Relaxed structures from a DFT study of Ta substituting for Ru at the Σ3 (111)[1-10] symmetric tilt grain boundary in CsCl-type RuAl

They can include metastable forms and reference structures, such as a clean host or a free molecule. Learned potentials proposed many of the starting structures, and made any amorphous part.

A bicrystal and its third vector (Al56Ru55Ta), relaxed in r2SCAN:
112
Lattice="8.4373 0 0 4.2186 7.3069 0 0 -0.0001 25.0274" pbc="T T T"
Ru 2.109 0.001 1.152
Ru 4.217 3.655 1.164
Ru 8.439 3.655 1.164
Ru 10.547 7.306 1.164
Al 2.109 2.433 1.959
Al 6.328 2.436 1.955
Al 4.222 6.091 1.959
Al 8.434 6.091 1.959
Ru 4.222 1.22 2.602
Ru 8.434 1.22 2.602
Ru 6.328 4.868 2.602
Ru 10.547 4.872 2.598
Al 2.109 0 3.733
Al 4.217 3.655 3.763
Al 8.439 3.655 3.763
Al 10.547 7.305 3.763
Ru 2.11 2.436 4.482
Ru 6.328 2.436 4.484
Ru 4.219 6.089 4.483
Ru 8.437 6.09 4.482
Al 4.226 1.223 5.364
Al 8.43 1.222 5.364
Al 6.328 4.863 5.364
Al 10.546 4.872 5.367
Ru 2.11 0 6.203
Ru 4.207 3.661 6.256
Ru 8.449 3.66 6.257
Ru 10.547 7.294 6.256
Al 2.11 2.432 7.112
Al 6.328 2.436 7.089
Al 4.222 6.092 7.113
Al 8.434 6.092 7.113
Ru 4.211 1.214 8
Ru 8.445 1.214 8
Ru 6.328 4.881 8.001
Ru 10.547 4.872 8.059
Al 2.109 0.001 8.617
Al 6.327 0.003 8.757
Al 4.221 3.653 8.757
Al 8.435 3.653 8.758
Ru 6.328 2.436 9.737
Ru 2.109 2.296 10.024
Ru 4.34 6.159 10.024
Ru 8.317 6.16 10.024
Al 4.372 1.307 10.488
Al 8.285 1.306 10.488
Al 6.329 4.695 10.488
Al 10.546 4.871 10.586
Ta 2.11 0 11.275
Ru 4.193 3.669 11.388
Ru 8.464 3.667 11.388
Ru 10.547 7.277 11.387
Al 6.328 2.436 12.422
Al 2.11 2.497 12.632
Al 4.166 6.058 12.631
Al 8.491 6.058 12.631
Ru 2.109 0 13.663
Ru 6.328 0.03 13.72
Ru 4.245 3.639 13.72
Ru 8.411 3.638 13.721
Al 4.188 1.2 14.487
Al 8.468 1.2 14.488
Al 6.327 4.908 14.487
Al 10.546 4.872 14.528
Ru 6.327 2.437 15.089
Ru 2.11 2.46 15.188
Ru 4.197 6.078 15.188
Ru 8.458 6.077 15.188
Al 2.109 0.001 16.274
Al 4.217 3.655 16.306
Al 8.439 3.655 16.306
Al 10.546 7.306 16.306
Ru 4.217 1.218 17.024
Ru 8.438 1.218 17.024
Ru 6.328 4.873 17.024
Ru 10.547 4.872 17.066
Al 2.109 2.434 17.913
Al 6.328 2.436 17.899
Al 4.221 6.091 17.913
Al 8.435 6.091 17.913
Ru 2.11 0.001 18.779
Ru 6.328 0.005 18.792
Ru 4.222 3.652 18.792
Ru 8.433 3.652 18.792
Al 4.218 1.218 19.66
Al 8.438 1.218 19.661
Al 6.328 4.873 19.66
Al 10.547 4.872 19.675
Ru 2.109 2.434 20.541
Ru 6.328 2.436 20.539
Ru 4.22 6.091 20.541
Ru 8.436 6.091 20.541
Al 2.109 0.001 21.269
Al 6.328 0.001 21.277
Al 4.219 3.654 21.277
Al 8.437 3.654 21.277
Ru 4.218 1.218 22.418
Ru 8.438 1.218 22.418
Ru 6.328 4.872 22.418
Ru 10.547 4.872 22.42
Al 2.109 2.437 23.069
Al 6.328 2.436 23.068
Al 4.218 6.089 23.069
Al 8.438 6.089 23.069
Ru 2.109 0 23.862
Ru 6.328 0.001 23.871
Ru 4.219 3.654 23.871
Ru 8.437 3.654 23.871
Al 4.221 1.22 25.023
Al 8.435 1.22 25.023
Al 6.328 4.87 25.023
Al 10.547 4.872 25.024

A bicrystal and its third vector (Al14Ru13Ta), relaxed in r2SCAN:
28
Lattice="4.2186 0 0.0002 2.1093 3.6535 0 0.0013 -0.001 25.3763" pbc="T T T"
Ru 2.109 0.002 1.136
Al 2.109 2.438 1.923
Ru 4.218 1.22 2.574
Al 2.109 0.002 3.737
Ru 2.109 2.438 4.455
Al 4.218 1.22 5.301
Ru 2.109 0.002 6.263
Al 2.108 2.438 7.019
Ru 4.218 1.22 7.985
Al 2.108 0.002 8.737
Al 4.218 1.22 10.325
Ru 2.109 2.438 10.38
Ta 2.109 0.002 11.604
Al 2.109 2.438 13.054
Ru 2.109 0.002 13.987
Al 4.219 1.22 14.792
Ru 2.109 2.438 15.532
Al 2.11 0.002 16.616
Ru 4.219 1.22 17.359
Al 2.11 2.437 18.238
Ru 2.11 0.002 19.12
Al 4.219 1.219 19.985
Ru 2.11 2.437 20.865
Al 2.11 0.002 21.603
Ru 4.22 1.219 22.741
Al 2.11 2.437 23.398
Ru 2.111 0.001 24.196
Al 4.219 1.22 25.346
